Computed values

Formula  Case  Functional  Remark  Result
aqueous cleavage of the Si-O bond of SiF2-O in the ring SiF2O(SiH2O)3 (a cluster model of SiO2) by HF  associative attack at 1 molar etchant, with 3 more water molecules included explicitly  ωB97M-V/SMD//B3LYP-D4  this method missed its lab check; in ωB97M-V/SMD it lies below a neighboring minimum, so is no barrier from that side  Gibbs energy of the third transition state relative to the separated reactants (H transfer, 25 °C) 26.7 kJ/mol
antipolar o-HfO2 (Pbca) with Ce substituted at 6.25% of the cation sites  epitaxially strained to the (001) plane of the polar phase at -3% biaxial strain, in its own lowest-energy orientation, single Hf30Ce2O64 SQS  LDA  not checked against measurements  shortest edge of the pseudocubic cell 4.856 Å; middle edge of the pseudocubic cell 5.044 Å; longest edge of the pseudocubic cell 5.243 Å